DFT results

AlGa3PAs3 (P3m1), neutral v_Ga (next to 3 As and 1 P), vs. pure elements, 32 atoms/cell by DFT-LDA (remark: doubtful) => formation energy E_f 3.37 eV
TiMo2SiC4 (P3m1), neutral C vacancy (next to 1 Mo and 3 Ti), 32-atom cell, from the pure elements by HSE06 hybrid DFT (remark: doubtful: it includes the strain energy of another functional's geometry) => formation energy E_f 0.59 eV